PBEsol run on rhombohedral Y₃Rh₄Hg(0001) surface (space group No. 166) finished: surface energy = 1.56 J/m²
r²SCAN+rVV10, harmonic run on tetragonal LaNi₂GeSb (space group No. 129) finished: lowest optical phonon at Γ (negative if imaginary) by r2SCAN = 40 cm⁻¹, highest phonon at Γ without the LO shift by r2SCAN = 248 cm⁻¹, lowest phonon among the waves that double the cell (negative if imaginary) by r2SCAN = 14 cm⁻¹, most imaginary phonon (negative, or 0 if there is none) by r2SCAN = 0 cm⁻¹, top of the phonon spectrum by r2SCAN = 248 cm⁻¹, mean phonon frequency by r2SCAN = 152 cm⁻¹
r2SCAN run on hexagonal Ta₂GeC(10-12) surface (space group No. 194) finished: work function = 4.02 eV
r2SCAN run on orthorhombic potassium triiodide(102) surface (space group No. 62) finished: surface energy = 0.10 J/m²
r²SCAN+rVV10 run on orthorhombic La₃SiSb (space group No. 62) (remark: the magnetic order is undecided) finished: net moment = 0.20 μB per atom
HSE06 with spin-orbit coupling where it matters run on monoclinic Zn₃SbI₂Cl (space group No. 6) finished: mean electron mass = 0.26 electron masses
the bands' velocities (r²SCAN, with PBEsol's spin-orbit correction) run on orthorhombic Ta₄SiC₂ (space group No. 63) finished: plasma energy in r2SCAN, with any correction for spin-orbit coupling = 2.71 eV
PBEsol, with the gap widened to HSE06's run on tetragonal CdZnGe₂P₄ (space group No. 82) finished: electronic permittivity with the gap widened to HSE06's = 10.2, static permittivity with the gap widened to HSE06's = 12.2